am-InGaZnO4, O atom (bonded to 1 In and 2 Ga; 2.37 Å from the defect) at an O vacancy (charge 0; the missing O was bonded to 3 In and 1 Ga; nearest metals Ga at 1.4 Å, In at 1.9 Å, In at 2.2 Å, In at 2.6 Å and Ga at 3.4 Å) by LAK on r²SCAN geometries (remark: such values missed their lab check; a learned potential made the glass) => quadrupole coupling C_Q of ¹⁷O 5.88 MHz
H2O* + O* → 2 OH* on the Al/Rh-terminated RhAl(110) surface by RPBE//rev-vdW-DF2 => activation barrier from the separately adsorbed reactants 0.40 eV
Co(CO)3(NO) adsorbed on the bare (110) facet of Mo, intact molecule, surface coverage 0.89 nm^-2 by r²SCAN+rVV10 => deformation energy of the surface 0.94 eV, deformation energy of the adsorbate 5.71 eV, interaction energy of the deformed adsorbate and surface -12.59 eV, nonlocal dispersion term of the adsorption energy -0.78 eV
baddeleyite-type HfO2, (Ti_Hf + O_i) complex, lowest-energy structure taken separately for each charge by r²SCAN (remark: not checked against measurements) => lowest principal value of the elastic dipole (positive if it expands the crystal) (charge 0) -7.6 eV, middle principal value of the elastic dipole (positive if it expands the crystal) (charge 0) -3.4 eV, highest principal value of the elastic dipole (positive if it expands the crystal) (charge 0) -0.6 eV
aqueous Si(OH)2-O in the ring Si(OH)2O(SiH2O)2, before any attack on the bond shown by the dash by B3LYP-D4/C-PCM => Si-O distance (bond to the leaving group) 1.639 Å
reaction [TaO(OH)3(H2O)2] + C3H7NO2 ⇌ [Ta(C3H7NO2)(OH)5] + H2O in aqueous solution, ligand, in any protonation state: β-alaninate by ωB97M-V/SMD//B3LYP-D4 with no outer waters (remark: not checked against measurements, and ωB97M-V/SMD's mean absolute error on binding constants is 8.1 log units) => log10 of the equilibrium constant at 25 °C 4.8, standard Gibbs energy of reaction at 25 °C -27.3 kJ/mol
Si2N2O (Cmc21), point defect V_O, defect charge of -2 by r²SCAN (remark: such values missed their lab check; the frozen core may make Si's shifts 10 to 20% too large) => initial-state Si 2p binding-energy shift from the perfect crystal (one atom 3.6 Å from the defect's centre, the highest in value of 3 sorts there) -0.98 eV, initial-state Si 2p binding-energy shift from the perfect crystal (one atom 4.3 Å from the defect's centre) -1.61 eV
amorphous SiO2 with a methylated surface, used as a model of SiOCH, having 2.8 Si-CH3 and 1.4 OH per square nanometer, reaction O-[C3H9Si]* + Ta(NtBu)(NMe2)3 → O-Ta(NtBu)(NMe2)2* + [C3H9Si]NMe2 (Ta(NtBu)(NMe2)3 = (tert-butylimido)tris(dimethylamido)tantalum) at a full inhibitor layer of (dimethylamino)trimethylsilane (bound by SiMe3(NMe2) + H* → SiC3H9* + C2H7N; 0.7 per nm²), surface cell area 1.45 nm², p = 10 Pa by transition-state theory on optB88-vdW//r²SCAN+rVV10 (remark: not checked against measurements; from a constrained structure, not a true saddle; one patch of a glass that a learned potential made; the slab may have a lower form; with estimated vibrations) => log10 of the rate constant of the reaction from the adsorbed state in s⁻¹ (250 °C) -6.2